r2SCAN predicts that CuPtY in P-6m2 has an interband part of Im ε(ω) at a photon energy of 0.5 eV of 41, an interband part of Im ε(ω) at a photon energy of 0.75 eV of 34, an interband part of Im ε(ω) at a photon energy of 1 eV of 35, an interband part of Im ε(ω) at a photon energy of 1.25 eV of 20, an interband part of Im ε(ω) at a photon energy of 1.5 eV of 15 and an interband part of Im ε(ω) at a photon energy of 2 eV of 19.
r2SCAN gives Sn4Au3As in Cmmm an elastic shear modulus of 23.2 GPa, a tensile modulus of 63.1 GPa, a Poisson's ratio (μ) of 0.36, a crystal density of 10.2 g/cc, a B of 75.6 GPa and an elastic anisotropy index Aᵁ of 4.0.
r2SCAN predicts that Ta4Ru in I4/m has an interband part of Im ε(ω) at a photon energy of 0.5 eV of 100, an interband part of Im ε(ω) at a photon energy of 0.75 eV of 63, an interband part of Im ε(ω) at a photon energy of 1 eV of 47, an interband part of Im ε(ω) at a photon energy of 1.25 eV of 37, an interband part of Im ε(ω) at a photon energy of 1.5 eV of 31 and an interband part of Im ε(ω) at a photon energy of 2 eV of 24.
r2SCAN gives HgPbK2F8 in P2/m a calculated smallest direct gap including spin–orbit coupling (SOC) of 3.36 eV.